DFT (PBEsol) run on Be2Cd3SSe4 [I-4m2], -3% biaxial strain in the (001) plane finished: volume = 21.9 Å³/atom
r2SCAN meta-GGA run on orthorhombic NiCu3Ru5 [Imm2], +1% biaxial strain in the (001) plane finished: volume = 12.8 Å³/atom
HSE06 hybrid DFT run on trigonal Ba2NiAg3Si2 [P3m1] finished: volume = 24.1 Å³/atom
r2SCAN+rVV10 run on Ni2CuAl4 [R-3m] finished: volume = 14.7 Å³/atom